First-principles data

When O2 on W(110) precovered with 1/4 ML O under +2% strain is calculated with the mean of r2SCAN and BEEF-vdW, the barrier to O2 dissociation is 0.00 eV, the energy of dissociative adsorption of O2 is -7.94 eV and the surface work function φ prior to O2 adsorption is 4.83 eV.

We ran PET-MAD (a learned potential) on O2 on the (111) face of platinum with 3/8 of a monolayer of O adatoms at sites away from the pair and found that its barrier to O2 dissociation is 0.00 eV and its energy of dissociative adsorption of O2 is -2.23 eV.